DFT results

[r2SCAN] Zr2NbPt9 [P4/mmm]: lattice constant a = 4.001 Å, lattice constant c = 12.05 Å
[HSE06] Sr2TeBr2(11-20) [P-3m1], 4.7 Å film: mean distance to the nearest neighbour = 2.983 Å, distance between the film's outermost nuclei = 2.917 Å, shortest distance between two atoms = 2.926 Å
[PET-OMAD-S (machine-learned potential)] CsKTe3 [Cmc2_1]: volume = 39.7 Å³/atom
[r2SCAN] RuCu [P-6m2]: energy of formation = 0.33 eV/atom
[HSE06] Y3Co(100) [Pnma], 6.9 Å film (remark: doubtful: it includes the strain energy of another functional's geometry): surface energy = 1.08 J/m2
[HSE12s] Mg6Pd2Cu [P-3m1], (11-20) surface, 9.1 Å film (remark: doubtful: it includes the strain energy of another functional's geometry): surface energy = 0.86 J/m2
[HSE06] Ti5VC3N3 [Pm], neutral C monovacancy (next to 5 Ti and 1 V), 24-atom cell, from the pure elements (remark: doubtful: it includes the strain energy of another functional's geometry): defect formation energy = 1.03 eV
[LDA] YCo2Si2 [I4/mmm], neutral Y monovacancy, 25-atom cell, from the pure elements (remark: doubtful: it includes the strain energy of another functional's geometry): defect formation energy = 5.03 eV
[HISS+SOC] Ga3Al2PAs4(010) [Cm], 6.0 Å film: computed band gap = 1.16 eV
[r2SCAN] Ta3Nb5P8 [Amm2], neutral Ta monovacancy (site 1 of 2), 32-atom cell, from the pure elements: defect formation energy = 4.52 eV
[PBE0-1/3] chalcopyrite CuInSe2: computed band gap = 2.15 eV; vs experiment: band gap = 1.02 eV (chalcopyrite)
[PBEsol] RhPdAs, (100) film, about 8 Å thick (on the ordered crystal's own axes), with Cu for the outermost Rh: computed band gap = 0.00 eV
[r2SCAN] MnCo3Al4 [P4/mmm], neutral Al monovacancy (14-fold site), 32-atom cell, from the pure elements (remark: doubtful: the cells may be in different spin or electronic states, so their differences needn't come from the stated change): defect formation energy = 3.45 eV
[r2SCAN] Co2Ni3As2(110) [Ibam], 10.0 Å film: density of states within about 0.2 eV of the Fermi level = 0.921 states/eV per atom
[PET-OMAD-S (machine-learned potential)] Rh2PtAl [I-4m2], Pb incorporated on the Al sublattice, 1 in 8: substitution energy = 2.56 eV
[HSE06] La4Ag3Cu(110) [P4/mmm], 5.2 Å film (remark: doubtful: it includes the strain energy of another functional's geometry): surface energy = 0.79 J/m2
[PBEsol] BaPdCl4 [Pbcn], Ga incorporated on the Pd sublattice, 1 in 4 (remark: doubtful): computed widest gap near the Fermi level = 1.165 eV
[r2SCAN] Ba4IrCuZn2 [P-6m2], (11-20) surface, 11.1 Å film: work function = 2.48 eV
[SevenNet-0+D3(BJ) (machine-learned potential)] SrHOCl [P6_3mc], I incorporated on the Cl sublattice, 1 in 8: substitution energy = 1.09 eV
[r2SCAN] Sr4BiP2 [I-42d]: lattice constant a = 9.627 Å, lattice constant c = 9.507 Å
[r2SCAN] AcScO3 [R-3c]: lattice constant a = 5.843 Å, lattice constant c = 14.06 Å
[HSE06] HfCuAl5 [P4/mmm], neutral Hf monovacancy, 28-atom cell, from the pure elements (remark: doubtful: it includes the strain energy of another functional's geometry): defect formation energy = 1.00 eV
[HSE06] InAuCuBi [P3m1], (11-20) surface, 6.5 Å film (remark: doubtful: it includes the strain energy of another functional's geometry): surface energy = 0.67 J/m2
[HSE06] CuGa2AsSe2 [Cmc21]: volume = 22.8 Å³/atom
[MS1] WPd6Zn [P4/mmm], neutral antisite Pd on the W sublattice, 32-atom cell, from the pure elements (remark: doubtful: it includes the strain energy of another functional's geometry): defect formation energy = 0.31 eV
[PBEsol+D3] CsClF2 [C2/m], (100) surface, 12.5 Å film (remark: doubtful: it includes the strain energy of another functional's geometry): surface energy = 0.13 J/m2
[r²SCAN+D3(BJ)] AgAuSn [F-43m]: density of states within about 0.4 eV of the Fermi level = 0.372 states/eV per atom
[HSE06] Ta5Mo2(100) [I4/mmm], 6.4 Å film (remark: doubtful: it includes the strain energy of another functional's geometry): surface energy = 3.19 J/m2
[PBEsol] YFe6Si6(10-11) [P6/mmm], 11.1 Å film: work function = 4.81 eV
[PBEsol] SrIrGaO6 [P312]: lowest optical phonon at the zone centre (negative if imaginary) = 116.6 cm⁻¹
[PBEsol] Co4Pt [I4/m], (110) surface, 12.0 Å film: density of states within about 0.2 eV of the Fermi level = 1.131 states/eV per atom, spin polarisation near the Fermi level = -71.70 %, largest spin moment on one atom = 2.011 μB
[PBEsol] NaCd2InS4 [Cm]: computed band gap = 1.15 eV